Calculated properties

PBEsol + Landauer transport gives P substituting for Sc at the Σ11 (113)[1-10] symmetric tilt grain boundary in L12 Al3Sc (1.81 solute atoms per nm²) (remark: the same calculation in r2SCAN missed its lab check on pure metals' clean boundaries; the solute changed the boundary's structure; may not be converged) a specific resistance added to the clean boundary's of -0.31 fΩ m², a specific resistance of 1.41 fΩ m², a mean electron reflection probability of 44.7 % and a Landauer conductance per area of 0.3180 ×10¹⁵ S/m². PBE0-D3(BJ)//ωB97X-D3(BJ) gives gaseous GeH3(OSiMe3) (name: (trimethylsiloxy)germane) (remark: not checked against measurements) a vertical ionization energy of 9.57 eV and an adiabatic ionization energy of 8.90 eV. DFT-r2SCAN gives an O atom (bonded to 1 Ga and 3 Zn; 2.97 Å from the defect) at interstitial H (charge -1; as H on metal; nearest metals Zn at 1.7 Å, In at 1.9 Å, Zn at 2.6 Å, Ga at 2.8 Å and Ga at 3.0 Å) in a-InGaZnO4 model prepared by cooling at 270 K/ps (remark: such values missed their lab check; a learned potential made the glass; usually not the lowest form at this charge) a quadrupole coupling C_Q of ¹⁷O of -3.63 MHz and a field-gradient asymmetry η of 0.14. HSE06-D3(BJ)//r²SCAN+rVV10 with a CCSD(T) cluster correction predicts that the reaction Si2H6(g) → SiH3* + SiH3* (dissociative adsorption) at two bonded surface atoms (bare Ge and bare Ge) on hydrogen-passivated germanium (110) surface outside the reaction site (1.36 nm² cell) (remark: not checked against measurements) has an adsorption energy before reaction (negative if bound) of -0.46 eV and a reaction energy (from the separated reactants to the product) of -2.20 eV. DFT-HSE06 gives P on S's site beside a vacancy of S across the layer in free-standing monolayer 2H-MoS2 (remark: a lower bound, as the guest's own compounds aren't counted; not checked against measurements) a formation energy when neutral (Mo-rich, with P from black P) of 1.83 eV and a formation energy when neutral (S-rich, with P from black P) of 4.75 eV. r²SCAN-D4//PBE0-D3(BJ) gives the gas-phase reaction Ba(dmap)2 → Ba(dmap) + dmap (dmap: 1-dimethylamino-2-propoxo) (remark: not checked against measurements) a bond dissociation enthalpy at 298 K of 394.1 kJ/mol. r²SCAN+rVV10 predicts that antiparallel bilayer HfS2 sliding from AbC AcB to AbC BaC stacking (at -2% biaxial strain, sites lettered from the bottom, anions in capitals) (remark: not checked against measurements) has a peak interlayer shear stress of 253 MPa, a 2D elastic constant C11 of one layer of 101.7 N/m and a 2D elastic constant C12 of one layer of 21.2 N/m. DFT-r2SCAN gives Dy-doped monoclinic Hf0.5Zr0.5O2 (P21/c) with Dy on 18.8% of cation sites and charge-compensating vacancies on 4.69% of O sites (stress-free, one quasi-random Hf13Zr13Dy6O61 cell) (remark: not checked against measurements; 4f levels left out) a calculated band gap (counting any defect levels) of 4.15 eV. B3LYP-D4/C-PCM predicts that the second transition state in the aqueous cleavage of the Si-Si bond of Si(GeH3)(SiH3)(OH)-SiH3 (a cluster model of SiGe) by F⁻ (3 further explicit waters, etchant at 1 mol/L, associative path; at this point: Si-Si breaks) has a Si-Si distance (bond to the leaving group) of 3.518 Å and a magnitude of the imaginary frequency of 96 cm-1. B2GP-PLYP-D3(BJ)//ωB97X-D3(BJ) gives gaseous AlPhCl (name: chloro(phenyl)aluminium) (remark: not checked against measurements) a vertical ionization energy of 7.66 eV, an adiabatic ionization energy of 6.76 eV, a vertical electron affinity of 1.24 eV, an adiabatic electron affinity of 1.70 eV and an anion vertical detachment energy of 2.11 eV. r²SCAN+rVV10 predicts that the reaction [C6H5N]H* + Ru(EtCp)(NC4H4) → [C6H5N]Ru(NC4H4)* + EtCpH (Ru(EtCp)(NC4H4) = (ethylcyclopentadienyl)(pyrrolyl)ruthenium) at a full inhibitor layer of aniline (bound by aniline → C6H6N* + ½ H2; 1.9 per nm²) on clean (0001) facet of Ru (1.57 nm² cell) (remark: other bonds change too) has a Bader charge of the reacting N atom at the transition state of -1.08 e, a Bader charge of the reacting H atom at the transition state of 0.29 e, a Bader charge of the reacting Ru atom at the transition state of 0.60 e and a Bader charge of the reacting C atom at the transition state of -0.15 e. r²SCAN + transition-state theory with r²SCAN vibrations predicts that the Ru surface vacancy on Os2Al3-structured Ru2Al3(110) with mixed Al–Ru termination (ideal cut) (remark: this method missed its lab check on pure metals' adatoms; a lower path may exist; uses lower magnetic states in which it wasn't relaxed; this ideal face wouldn't be stable in equilibrium) has a log10 of the defect's own diffusion coefficient in cm²/s at 300 °C (across [-110]) of -24.7, a log10 of the surface mass-transport diffusivity δD in cm³/s at 100 °C (across [-110], stoichiometric crystal) of -52.5, a log10 of the surface mass-transport diffusivity δD in cm³/s at 300 °C (across [-110], stoichiometric crystal) of -37.2 and a log10 of the surface mass-transport diffusivity δD in cm³/s at 400 °C (across [-110], stoichiometric crystal) of -33.0. r²SCAN+rVV10 gives the reaction OctPO3H2 → C8H18O3P* + H* (by O-H scission, opening one of the surface's Si-O bonds; OctPO3H2 = octylphosphonic acid) on methylated a-SiO2 representing SiOCH, with surface densities of 2.8 nm⁻² for Si-CH3 and 1.4 nm⁻² for OH (2.90 nm² cell) (remark: this method missed its lab check on barriers; one patch of a glass that a learned potential made; the slab may have a lower form) an activation barrier (from the adsorbed state) of 1.44 eV and a transition-state energy (relative to the separated reactants) of -0.04 eV. r²SCAN+rVV10 gives the reaction [C4H11O3Si]* + Ru(tmm)(CO)3 → [C4H11O3Si]Ru(tmm)(CO)2* + CO (Ru(tmm)(CO)3 = tricarbonyl(trimethylenemethane)ruthenium) at a full inhibitor layer of butyltrihydroxysilane (bound by Si(nBu)(OH)3 → SiC4H11O3* + ½ H2; 5.6 per nm²) on bare TiN(100) surface (1.78 nm² cell) (remark: not checked against measurements; from a constrained structure, not a true saddle) a transition-state energy (relative to the separated reactants) of 7.75 eV. rev-vdW-DF2//r²SCAN+rVV10 predicts that a rearranged form of bare β-Ga2O3(010), after adsorbing 0.7 HCl per nm² (1.37 nm² cell) (remark: a rebuilt layer, which a real surface needn't reach) has a shift of the vacuum level from the unmodified surface (against the potential deep in the slab) of -0.20 eV. B3LYP-D4/C-PCM predicts that aqueous Si-OH at a corner of the cage Si4O6, whose other corners bear H (before any attack on the bond shown by the dash) has a Si-O distance (bond to the leaving group) of 1.600 Å. DFT-PBEsol predicts that m-phase ZrO2 with P21/c symmetry (clamped to the polar phase's (001) plane at +2% biaxial strain, in its own lowest orientation) (remark: not checked against measurements) has a shortest edge of the pseudocubic cell of 5.147 Å, a middle edge of the pseudocubic cell of 5.152 Å and a longest edge of the pseudocubic cell of 5.362 Å. optB88-vdW//rev-vdW-DF2 gives Mo(CO)5* → Mo(CO)4* + CO* on Mo(321) (remark: this method puts whole depositions too far uphill) a reaction energy (each species adsorbed separately) of -1.03 eV. r²SCAN with semicore states gives an O atom (bonded to 2 Ga and 2 Zn at 1.84 to 2.46 Å) in Ga-Zn-O in the amorphous phase (Ga:Zn at. ratio 1:1) (defect-free, quenched sample 1) (remark: such values missed their lab check; a learned potential made the glass; the sign means little, as η is near 1) a quadrupole coupling C_Q of ¹⁷O of 2.09 MHz. r²SCAN + harmonic transition-state theory predicts that a dangling bond of N3≡Si• type near the Si3N4 interface with both polar faces of Al0.25Ga0.75N (5.1 Å into the amorphous Si3N4 from interface 2, the N face, (000-1), of Al0.25Ga0.75N against Si3N4, total charge +1, reaction: Si-H + H on an anion → bare Si + H2) (remark: one path at one site in one model; the H2 is bound to the site; only H's modes are counted; no tunnelling; not checked against measurements) has a kinetic isotope effect on the reverse rate, hydrogen over deuterium (at 125 °C) of 1.5 and a kinetic isotope effect on the reverse rate, hydrogen over deuterium (at 400 °C) of 1.7. transition-state theory on rev-vdW-DF2//r²SCAN+rVV10 predicts that the reaction MoOF4 → MoF4* + O* at a full inhibitor layer of butanethiol (bound by BuSH → C4H9* + S* + ½ H2; 2.7 per nm²) on bare W(110) (1.48 nm² cell, gas at 10 Pa) (remark: not checked against measurements; an unconfirmed saddle; the inhibitors move aside, over an unknown barrier; the product can fall back, so it assumes a further step that takes 1 s; with estimated vibrations) has a log10 of the net rate per site in s⁻¹, ignoring competing reactions (250 °C) of -2.3, a log10 of the net rate per site in s⁻¹, ignoring competing reactions (400 °C) of -1.6 and a log10 of the net rate per site in s⁻¹, ignoring competing reactions (550 °C) of -1.6. r²SCAN-D4//ωB97X-D3(BJ) predicts that the gas-phase ion-pair formation e⁻ + SiEt(NMe2) → SiEt⁺ + NMe2⁻ + e⁻ (remark: not checked against measurements) has a thermochemical threshold energy at 0 K of 10.22 eV. ωB97X-D3(BJ) gives gaseous RuH2(CO)4⁺ (doublet, rearranged, cation of: tetracarbonyldihydridoruthenium) a Hirshfeld charge on the Ru atom of 0.34 e, a Hirshfeld charge on each H atom of 0.06 e, a Hirshfeld spin population on the Ru atom of 0.79 and a Hirshfeld spin population on each H atom of 0.03. PBE0-D3(BJ) predicts that the gas-phase reaction AsCl2(OEt) → AsCl2 + OEt has a As-O distance to the leaving ligand in the reactant of 1.741 Å, a total Wiberg-Mayer bond order to the leaving ligand of 0.90, a relaxed force constant of the bond that breaks of 390 N/m, a Bader charge on the leaving ligand in the reactant of -0.55 e and an electronic dissociation energy to unrelaxed fragments of 321 kJ/mol.